diamond cubic Si (Fd-3m), interstitial H next to interstitial O, charge 0, spin 1/2, about Cs symmetry, nucleus: Si with 1 O at 1.65 Å and 3 Si at 2.33 to 2.35 Å, 4.47 Å from the atom with the most spin
functional: DD-PBE0 on HSE06 geometries
remark: this charge is never the stable one; probably depends on the cell's size; the isotropic part lacks core polarization
isotropic ²⁹Si hyperfine coupling a: -18.8 MHz
axial ²⁹Si hyperfine coupling b (A∥ = a + 2b): -0.71 MHz